ScInAl6N8 [P3m1], neutral scandium on the indium site (Sc_{In}), 64-atom simulation cell, with respect to the elemental phases by HSE06 hybrid DFT (remark: doubtful: it includes the strain energy of another functional's geometry) => defect formation energy -4.2 eV
Mg3Y3Ir2Au, (10-10) film, about 13 Å thick (on the ordered crystal's own axes) by HSE12s => work function 2.9 eV
Sr2Cu3O5 [Cmmm], oxygen-site bromine (Br_{O}) (site 1 of 3), 20% Br doping by MS-PBEl => density of states within about 0.4 eV of the Fermi level 0.162 states/eV per atom
Nb2VCN2 [P3m1], neutral vacancy on the vanadium sublattice (v_{V}) (next to 6 N), 48-atom simulation cell, with respect to the elemental phases by r2SCAN+rVV10 (remark: doubtful: it includes the strain energy of another functional's geometry) => defect formation energy 2.6 eV
HfSnS2Se2 [C2], neutral S vacancy (2-fold site), 24-atom cell by r2SCAN meta-GGA => largest shift of a host atom 0.587 Å
Ta3NbV [C2/m], tantalum-site tungsten (W_{Ta}) (next to 2 Nb, 8 Ta and 4 V), 8.33% W doping by r2SCAN meta-GGA (remark: doubtful: the k-mesh, or the interpolation on it, may be too coarse) => density of states within about 0.4 eV of the Fermi level 1.284 states/eV per atom
HgIn4As4Se [R3m] by r2SCAN meta-GGA => lattice constant a 4.327 Å, lattice constant c 53.14 Å
TiCl2 [R3m], sheet, 2 layers by r2SCAN+D3(BJ) => mean distance to the nearest neighbour 2.452 Å, height between the outermost atoms 9.413 Å, mean spacing of the layers 6.253 Å
Si4C [I4_1/amd] by DFT (PBEsol) => density of states within about 0.2 eV of the Fermi level 0.103 states/eV per atom
RbCl2 [I4/mmm], (100) surface, 6.7 Å thick film by r2SCAN+SOC => ionization potential 5.4 eV
NbVO5 [Pnma], oxygen-site carbon (C_{O}) (site 3 of 4), sublattice concentration 1/20 by r2SCAN+rVV10 (remark: doubtful: it includes the strain energy of another functional's geometry) => substitution energy 7.9 eV
KCrSeTe [R3m], (11-20) surface, 7.9 Å thick film by DFT (PBEsol) => largest spin moment on one atom 3.071 μB
kesterite Cu2ZnGeS4 [I-4], Pd substituting for Zn, 1 in 5 by r2SCAN+rVV10 => substitution energy 2.1 eV
CuClI [C2/m] by DFT-LDA => density of states within about 0.2 eV of the Fermi level 0.474 states/eV per atom
zircon-type GdVO4, (100) surface, 7.2 Å thick film by r2SCAN meta-GGA => ionization potential 7.6 eV
RhZn7 [Fm-3m], neutral vacancy on the zinc sublattice (V_{Zn}) (next to 2 Rh and 10 Zn), Rh-rich limit, 32-atom supercell by DFT (PBEsol) => defect formation energy 0.6 eV